1. V3CaKO9 (P-6c2): DFT-r2SCAN density 2.57 g/cm3, cohesive energy per atom 5.72 eV per atom
2. α-PbO2-type germanium oxide: r²SCAN+rVV10 density 6.38 g/cm3, energy above the lowest-energy combination of other phases 33 meV atom⁻¹, cohesive energy per atom 5.12 eV per atom; vs observed: GeO2 (phase not stated): cohesive energy 5.01 eV per atom (heats of formation); GeO2 (tetragonal, P42/mnm): density 6.24 g/cm³
3. ZnAlSbTe (P2221): r²SCAN+rVV10 density 4.94 g/cm3, cohesive energy per atom 3.02 eV per atom
4. pyrochlore Ta2Sn2O7: r²SCAN+rVV10 density 7.93 g/cm3, energy above the lowest-energy combination of other phases 136 meV atom⁻¹, cohesive energy per atom 6.37 eV per atom; vs observed: density 8.33 g/cm³ (sukulaite, synthetic)
5. Sn2Rb2O3 (I2_13): r²SCAN+rVV10 density 4.81 g/cm3, energy above the lowest-energy combination of other phases -54 meV atom⁻¹, cohesive energy per atom 4.07 eV per atom
6. RhCaO3 (Pnma): DFT-r2SCAN density 5.69 g/cm3, energy above the lowest-energy combination of other phases -23 meV atom⁻¹, cohesive energy per atom 5.13 eV per atom, D(EF) 0.21 per eV per atom
7. strontium metatantalate (SrTa2O6) (Imma): DFT-r2SCAN density 6.33 g/cm3, cohesive energy per atom 7.00 eV per atom
8. Al2RuMn (Fm-3m): OFR2 density 6.48 g/cm3, D(EF) 0.86 per eV per atom
9. BeOs3Y2Si4 (P-4m2): DFT-r2SCAN density 8.88 g/cm3, energy above the lowest-energy combination of other phases 76 meV atom⁻¹, cohesive energy per atom 6.17 eV per atom, D(EF) 0.55 per eV per atom
10. Pd4IrSb5 (C2/c): DFT-r2SCAN density 9.98 g/cm3, energy above the lowest-energy combination of other phases 43 meV atom⁻¹, cohesive energy per atom 4.00 eV per atom, D(EF) 0.48 per eV per atom
11. Y3Ni2RhSb3 (Pnma): DFT-r2SCAN density 7.68 g/cm3, energy above the lowest-energy combination of other phases 56 meV atom⁻¹, cohesive energy per atom 4.84 eV per atom, D(EF) 0.29 per eV per atom
12. NaPO3 (I41/a): DFT-r2SCAN density 2.67 g/cm3, energy above the lowest-energy combination of other phases -67 meV atom⁻¹, cohesive energy per atom 5.00 eV per atom; vs observed: NaPO3 (amorphous): density 2.5 g/cm³ (melt-derived metaphosphate glass)
13. Zr6C5As2 (P-3m1): DFT-r2SCAN density 6.56 g/cm3, energy above the lowest-energy combination of other phases 130 meV atom⁻¹, cohesive energy per atom 6.89 eV per atom, D(EF) 0.25 per eV per atom
14. indium(III) arsenate (InAsO4) (P2_1/c): r²SCAN+rVV10 density 5.70 g/cm3, energy above the lowest-energy combination of other phases 51 meV atom⁻¹, cohesive energy per atom 4.47 eV per atom
15. Mg3AsN (P6_3/mmc): DFT-r2SCAN density 3.49 g/cm3, energy above the lowest-energy combination of other phases 96 meV atom⁻¹, cohesive energy per atom 3.36 eV per atom
16. NaTi2As3O12 (R-3c): DFT-r2SCAN density 3.52 g/cm3, energy above the lowest-energy combination of other phases -12 meV atom⁻¹, cohesive energy per atom 5.05 eV per atom
17. Zn4Pt9Mg12 (R-3m): DFT-r2SCAN density 9.03 g/cm3, energy above the lowest-energy combination of other phases 94 meV atom⁻¹, cohesive energy per atom 3.75 eV per atom, D(EF) 0.31 per eV per atom
18. Ti9Si12Se2S (Imm2): DFT-r2SCAN density 4.43 g/cm3, energy above the lowest-energy combination of other phases 26 meV atom⁻¹, cohesive energy per atom 5.18 eV per atom, D(EF) 0.30 per eV per atom
19. ordered Hf0.75Zr0.25N (P6_3/mmc): DFT-r2SCAN density 12.08 g/cm3, energy above the lowest-energy combination of other phases 30 meV atom⁻¹, cohesive energy per atom 7.41 eV per atom, D(EF) 0.21 per eV per atom
20. Hf2AgTe4 (P2/m): r²SCAN+rVV10 density 8.27 g/cm3, energy above the lowest-energy combination of other phases 99 meV atom⁻¹, cohesive energy per atom 4.54 eV per atom, D(EF) 0.38 per eV per atom
21. NaScTe (I4/mmm): DFT-PBEsol density 4.12 g/cm3, energy above the lowest-energy combination of other phases 123 meV atom⁻¹, D(EF) 0.43 per eV per atom
22. In4Bi2S9 (P2_1/m): r²SCAN+rVV10 density 5.50 g/cm3, energy above the lowest-energy combination of other phases 4 meV atom⁻¹, cohesive energy per atom 3.56 eV per atom
23. WTaTiZrN5 (R3m): DFT-r2SCAN density 10.27 g/cm3, cohesive energy per atom 6.75 eV per atom, D(EF) 0.193 per eV per atom
24. IrNiGe2 (P2_1/c): DFT-r2SCAN density 11.29 g/cm3, energy above the lowest-energy combination of other phases -41 meV atom⁻¹, cohesive energy per atom 5.24 eV per atom, D(EF) 0.10 per eV per atom
25. Ga11Ca12Si12AsN36 (P1): DFT-r2SCAN density 4.12 g/cm3, energy above the lowest-energy combination of other phases 36 meV atom⁻¹, cohesive energy per atom 5.12 eV per atom
26. CdIn4P4Se (R3m): r²SCAN+rVV10 density 4.94 g/cm3, energy above the lowest-energy combination of other phases 11 meV atom⁻¹, cohesive energy per atom 3.30 eV per atom
27. Re2B3 (P-6m2): DFT-r2SCAN density 13.90 g/cm3, energy above the lowest-energy combination of other phases 18 meV atom⁻¹, cohesive energy per atom 7.14 eV per atom, D(EF) 0.25 per eV per atom
28. L12 Zn3Nb: DFT-PBEsol density 8.23 g/cm3, D(EF) 0.33 per eV per atom
29. tribasic sodium phosphate (Na3PO4) (P2_13): DFT-r2SCAN density 2.73 g/cm3, energy above the lowest-energy combination of other phases 54 meV atom⁻¹, cohesive energy per atom 4.56 eV per atom; vs observed: Na3PO4 (P-421c): cohesive energy 3550.7 kJ/mol, or 4.6 eV per atom (298 K)
30. Co3Mn4O14 (C2): r²SCAN+U+rVV10 density 4.62 g/cm3, energy above the lowest-energy combination of other phases 143 meV atom⁻¹
31. ordered SiSe1.5S0.5 (I2_12_12_1): r²SCAN+rVV10 density 3.79 g/cm3, energy above the lowest-energy combination of other phases 42 meV atom⁻¹, cohesive energy per atom 3.99 eV per atom
32. CuSrLi (C2/m): DFT-r2SCAN density 3.25 g/cm3, cohesive energy per atom 2.43 eV per atom, D(EF) 0.549 per eV per atom